First-principles data

Ru in P63/mmc, ordered alloy with Mo on 1 of 16 Ru sites, neutral Ru15Mo cell of symmetry P-6m2 by PBEsol → mean lattice parameter ⟨a⟩ (host-cell basis) 2.698 angstrom, mean cell parameter c, normalised to the host cell 4.264 angstrom